monoclinic Bi₂CaRa₂ (space group Cc, monoclinic), Sr incorporated on the Ra sublattice (5-fold site), on 1 of 12 sublattice sites
functional: HSE
remark: doubtful: it includes the strain energy of another functional's geometry
substitution energy: 0.17 eV

CaAl2O4 (space group P21/m), Hf substituting for Al (site 2 of 2), 1 in 8
functional: GGA-PBEsol
substitution energy: 2.79 eV

tetragonal Al₅Pt (space group I4/mcm, tetragonal), Ir incorporated on the Pt sublattice, on 1 of 4 sublattice sites
functional: SCAN
remark: doubtful: it includes the strain energy of another functional's geometry
substitution energy: 0.13 eV

Ti6CuAl5 (space group Cmmm), Mo substituting for Ti (next to 6 Al, 2 Cu and 4 Ti), 1 in 18
functional: r²SCAN
substitution energy: 0.19 eV

monoclinic In₄PdSr (space group P2₁/m, monoclinic), La incorporated on the Sr sublattice, on 1 of 4 sublattice sites
functional: r²SCAN+SOC
remark: doubtful: it includes the strain energy of another functional's geometry
substitution energy: -0.59 eV

tetragonal AsBr₂ClSr₃ (space group P4/mmm, tetragonal), I incorporated on the Br sublattice, on 1 of 8 sublattice sites
functional: DFT-LDA
remark: doubtful: it includes the strain energy of another functional's geometry
substitution energy: 0.74 eV

RhCo7 (space group Fm-3m), Pt substituting for Rh, 1 in 4
functional: r²SCAN
substitution energy: -0.18 eV

In5GaAs4Sb2 (space group P3m1), Si substituting for As (site 1 of 4), 1 in 12
functional: DFT-LDA
remark: doubtful: it includes the strain energy of another functional's geometry
substitution energy: 1.26 eV